Simulation summary

With r2SCAN+SOC, we obtain for MoPd12Au3 (No. 123) a DOS near EF (about ±0.4 eV) of 1.022 states/eV per atom.
With r2SCAN+rVV10, we obtain for Zr4Co7Ge3Si3 (No. 160) a DOS near EF (about ±0.4 eV) of 0.497 states/eV per atom.
With GGA-PBEsol, we obtain for Se substituting for Te (next to 1 Ag and 3 Pt) in Pt3Ag3Te8 (R-3m) (1 in 16) a DOS near EF (about ±0.4 eV) of 0.525 states/eV per atom.
With r2SCAN-L, we obtain for a neutral Al vacancy (next to 6 Al and 6 Zr) in HfZr3Al2C2 (P3m1) (32-atom cell) a DOS near EF (about ±0.4 eV) of 0.441 states/eV per atom.